The reaction Al* + 3 F* + SiCl4(g) → AlF2Cl(g) + SiFCl3(g) at the added Al atom (originally bonded to 5 F) on α-AlF3(01-12) with one added AlF3 unit (1.92 nm² cell) was studied in HSE06-D3(BJ)//r2SCAN+rVV10 (remark: r2SCAN+rVV10 missed its lab check on which materials etch), where its overall reaction energy per removed atom equals 2.91 eV.